r2SCAN molecular dynamics run on Si(111), with one H on each top Si atom, after 7.8 exchanges per nm² of H for Cl, one impact of a neutral 50 eV Ar atom, incident along the normal, on a line that passes 1.72 Å from Cl 2.1 Å above the top and 1.72 Å from Si at the top, slab at 0 K, depths below the host's highest atom, negative above it (remark: one trajectory, not a mean) finished: projectile d_NN (t = 27.2 fs) = 2.33 Å, projectile d_NN (t = 31.9 fs) = 2.26 Å, projectile d_NN (t = 61.5 fs) = 1.49 Å, projectile d_NN (t = 161.5 fs) = 2.49 Å, projectile d_NN (t = 368.5 fs) = 3.04 Å, projectile d_NN (t = 614.5 fs) = 2.68 Å
r2SCAN molecular dynamics run on clean monoclinic HfO₂(1̄11) surface, one impact of a neutral 25 eV O atom, normal impact, in-plane distance from the aim point 0.80 Å for O (depth 1.2 Å) and 1.59 Å for Hf (depth 1.2 Å), sample at 0 K, depths referenced to the topmost host atom, negative outward (remark: one trajectory, not a mean) finished: projectile d_NN (t = 19.4 fs) = 1.06 Å, projectile d_NN (t = 23.8 fs) = 1.40 Å, projectile d_NN (t = 40.4 fs) = 1.42 Å, projectile d_NN (t = 70.1 fs) = 1.76 Å, projectile d_NN (t = 105.3 fs) = 2.19 Å, projectile d_NN (t = 218.6 fs) = 1.86 Å
r2SCAN molecular dynamics run on reconstructed amorphous SiO₂ with F, one impact of a neutral 25 eV Ar atom, incident along the normal, aimed at a point 0.1 Å from the highest atom, which is F, on a line that passes 0.10 Å from F 0.8 Å above the top and 1.02 Å from Si 0.4 Å below the top, slab at 0 K, depths below the host's highest atom, negative above it (remark: one trajectory, not a mean; a learned potential made the glass) finished: projectile d_NN (t = 109.3 fs) = 2.80 Å, projectile d_NN (t = 309.9 fs) = 3.11 Å, projectile d_NN (t = 513.9 fs) = 2.71 Å, projectile d_NN (t = 708.9 fs) = 2.81 Å, projectile d_NN (t = 945.9 fs) = 3.53 Å